First-principles data

SevenNet-l3i5 (machine-learned potential) run on CaCu2SiS4 (I-42m), +1.6% uniaxial strain along [100], other dimensions held finished: lowest optical phonon at the zone centre (negative if imaginary) = 52.10 cm⁻¹
HSE06 hybrid DFT run on CdHgZn2S4 (P-42m), +3.6% shear strain between [110] and [001] finished: lowest optical phonon at the zone centre (negative if imaginary) = 44.55 cm⁻¹
rVV10 run on SSe5SnTi2 (P3m1, no. 156), cell parameters taken from Hf2SnSSe5 finished: lowest optical phonon at the zone centre (negative if imaginary) = -40.31 cm⁻¹
GGA-PBEsol run on LaAuZnSb2 (lanthanum gold zinc antimonide) (P3m1, no. 156) finished: lowest optical phonon at the zone centre (negative if imaginary) = 55.87 cm⁻¹
SevenNet-l3i5 (machine-learned potential) run on intermetallic Zr4NiPd (P4/mmm, no. 123) finished: lowest optical phonon at the zone centre (negative if imaginary) = 57.01 cm⁻¹
PET-OMat-S+D3(BJ) (machine-learned potential) run on LiCuHfBr6 (lithium copper hafnium bromide) (R3, no. 146) finished: lowest optical phonon at the zone centre (negative if imaginary) = 47.30 cm⁻¹
SevenNet-0 (machine-learned potential) run on CoSi (Pnma) finished: lowest optical phonon at the zone centre (negative if imaginary) = 119.0 cm⁻¹
SG4 run on GaIn5P4Sb2 (C222, no. 21), +1% strain applied along the [010] axis finished: lowest optical phonon at the zone centre (negative if imaginary) = 39.48 cm⁻¹
GGA-PBEsol run on intermetallic Ti3W5 (I-4m2, no. 119) finished: lowest optical phonon at the zone centre (negative if imaginary) = 124.1 cm⁻¹, resistivity from phonons at 300 K (in the basal plane) = 16.11 μΩ cm, resistivity from phonons at 300 K (along c) = 38.37 μΩ cm, electron-phonon coupling constant λ = 0.535, electrons' mean free path at 300 K = 4.281 nm
HSE06 hybrid DFT run on MgLaSn2 (P4/mmm) finished: lowest optical phonon at the zone centre (negative if imaginary) = 64.79 cm⁻¹
PET-OMat-S (machine-learned potential) run on intermetallic TaPt (P4/nmm, no. 129) finished: lowest optical phonon at the zone centre (negative if imaginary) = 102.8 cm⁻¹
HSE06 hybrid DFT run on CuK4O2STl (P4/mmm, no. 123) finished: lowest optical phonon at the zone centre (negative if imaginary) = -51.20 cm⁻¹
MACE-MPA-0 (machine-learned potential) run on SeSiZr3 (Cmcm, no. 63), (001)-plane biaxial strain: +2.4%, cell clamped out of plane finished: lowest optical phonon at the zone centre (negative if imaginary) = 60.01 cm⁻¹
r2SCAN+D3(BJ) run on Ti4S5Te3 (P3m1), +1.2% uniaxial strain along [11-20] finished: lowest optical phonon at the zone centre (negative if imaginary) = 15.83 cm⁻¹
GGA-PBEsol run on BeCdSeTe (Pmm2), +0.5% uniaxial strain along [001] finished: lowest optical phonon at the zone centre (negative if imaginary) = 64.19 cm⁻¹
r2SCAN meta-GGA run on cubic double perovskite Ba2BiO6Ta finished: lowest optical phonon at the zone centre (negative if imaginary) = -127.2 cm⁻¹